Calculated properties

| Compound | Case | Theory | Remark | min. Ir-Ir bond distance [angstrom] | Longest Ir-Ir bond distance [angstrom] | Ir–N(ads) bond length [angstrom] |
|---|---|---|---|---|---|---|
| clean (111) surface of iridium | surface Ir atom (bonded to 9 Ir, and to N of the adsorbate; 0.3 Å above the adsorbate-free surface's top heavy atom; one of 3 alike) beside intact adsorbed ZrCp(NMe2)3, surface coverage 0.98 nm⁻² | r2SCAN+rVV10 | at best metastable, as a reacted form is lower | 2.70 | 2.85 | 2.18 |